First-principles data

| crystal | space group | case | theory | result |
|---|---|---|---|---|
| BaCa4Te5 | R-3m | - | r²SCAN+rVV10 | atomic volume 34.0 A^3/atom |
| InNbN2 | P63/mmc | temperature: 300, doping: 20 | DFT (r2SCAN) | Fermi surface complexity factor at 300 K for an electron concentration of 10²⁰ cm⁻³ 4.6; best-to-worst-axis S²σ ratio at 300 K, at the electron concentration that maximises the best-axis S²σ 1.1; Nv*K* for holes (p = 10²⁰ cm⁻³, T = 300 K) 1.1; ratio of the maximum p-type power factor along the best axis to the worst-axis power factor at the same carrier concentration and 300 K 1.7 |
| B2Co2Pr | I4/mmm | - | DFT (r2SCAN) | formation energy -0.44 eV atom⁻¹ |
| Br6GdK3 | P21/c | - | r²SCAN+U, at the ground state's structure | predicted Ce³⁺ 5d level position below the host CBM 0.93 eV |